{"formula": "an O vacancy with 2 Al in place of 2 Hf beside it near the interface of amorphous HfO2 on amorphous In2O3", "case": "2.0 Å into the amorphous HfO2 from interface 1", "xc": "TASK", "remark": "one site in one model; shallow levels aren't counted; the defect moves or rebonds away from this site; a nearby site is lower; a lower state of another sort isn't counted; includes a wider rearrangement of the stack", "preferred charge state for a Fermi level at the valence band top of amorphous In₂O₃ [e]": 2, "stable charge state with the Fermi level at the conduction band minimum of a-In₂O₃ [e]": 0.00}